[r2SCAN meta-GGA] amorphous InGaZnO4, In atom (neighbours O at 2.05, 2.08, 2.09, 2.11 and 2.30 Å; nearest metal Zn at 3.06 Å; 4.64 Å from the defect) at an O vacancy (charge +1; the missing O was bonded to 2 In, 1 Ga and 1 Zn; nearest metals In at 1.8 Å, In at 2.1 Å, Ga at 2.1 Å, Zn at 2.7 Å and In at 3.1 Å) (remark: not checked against measurements; a learned potential made the glass; this method's Ga and In couplings were 30 to 70% too small in two measured radicals; the isotropic part lacks core polarization): isotropic ¹¹⁵In hyperfine coupling = 166 MHz, principal ¹¹⁵In hyperfine value (smallest in size) = 159 MHz, principal ¹¹⁵In hyperfine value (middle in size) = 160 MHz, principal ¹¹⁵In hyperfine value (largest in size) = 180 MHz